Q: What does r2SCAN give for a technetium-for-silicon substitution (Tc(Si)) in zinc-blende Si₀.₅Ge₀.₅ (F-43m, cubic) (-1 charge state in the ordered alloy) (remark: such values missed their lab check; one k-point can split like atoms by about 0.3 eV; the frozen core may make Si's shifts 10 to 20% too large)?
A: The initial-state Si 2p BE shift vs. the perfect crystal (avg. of 12 atoms, 3.9 Å from defect center) is -0.33 eV.

Q: What does r2SCAN give for a pair made of a substitutional arsenic dopant and a substitutional indium dopant (As(Si)–In(Si)) in Si (defect charge of 0) (remark: such values missed their lab check; one k-point can split like atoms by about 0.3 eV; the frozen core may make Si's shifts 10 to 20% too large)?
A: The initial-state Si 2p BE shift vs. the perfect crystal (avg. of 3 atoms, 3.0 Å from defect center) is 0.48 eV, the initial-state Si 2p BE shift vs. the perfect crystal (avg. of 3 atoms, 3.1 Å from defect center) is -0.45 eV, the initial-state Si 2p BE shift vs. the perfect crystal (avg. of 4 atoms, 4.0 Å from defect center) is 0.09 eV, the initial-state Si 2p core-level binding energy shift relative to the pristine crystal, averaged over 3 atoms at 4.9 Å from the defect center (lower value of 2 inequivalent site types at that distance) is -0.09 eV and the Si 2p BE(defective) − BE(pristine), initial state only, 3-atom mean for the higher-valued of 2 kinds of site at 4.9 Å from the defect centre is 0.06 eV.

Task: estimate the r2SCAN result for Mg on Si's site next to P on Si's site in β-Si3N4 (P63/m) (charge -1) (remark: such values missed their lab check).
Answer: initial-state Si 2p BE shift vs. pristine bulk (one atom at 4.4 Å from the defect center, lower-valued of 2 distinct environments there) -1.10 eV and initial-state Si 2p core-level shift (CLS, binding-energy scale) from pristine bulk for one atom in the shell 4.4 Å from the defect center, higher in value of the shell's 2 site classes -0.15 eV

Q: What does r2SCAN give for a carbon vacancy (V(C)) in 4H-SiC (4H polytype, -2 charge state, C site with 4 Si neighbors at 1.89 Å) (remark: such values missed their lab check; the frozen core may make Si's shifts 10 to 20% too large)?
A: The initial-state Si 2p core-level binding energy shift relative to the pristine crystal for an atom 1.2 Å from the defect center is -0.93 eV, the initial-state Si 2p core-level binding energy shift relative to the pristine crystal for an atom 1.8 Å from the defect center is -1.33 eV, the initial-state Si 2p BE shift vs. the perfect crystal (avg. of 2 atoms, 1.9 Å from defect center) is -1.37 eV and the initial-state Si 2p core-level binding energy shift relative to the pristine crystal for an atom 3.2 Å from the defect center is -0.92 eV.

Q: What does r2SCAN give for interstitial platinum (Ptᵢ) in low quartz (SiO₂) (defect charge of 0) (remark: such values missed their lab check; the frozen core may make Si's shifts 10 to 20% too large)?
A: The initial-state Si 2p core-level binding energy shift relative to the pristine crystal for an atom 2.3 Å from the defect center is -0.03 eV, the initial-state Si 2p core-level binding energy shift relative to the pristine crystal for an atom 2.7 Å from the defect center is 0.09 eV, the initial-state Si 2p BE shift vs. the perfect crystal (avg. of 2 atoms, 3.0 Å from defect center) is 0.55 eV and the initial-state Si 2p core-level binding energy shift relative to the pristine crystal for an atom 3.3 Å from the defect center is 0.20 eV.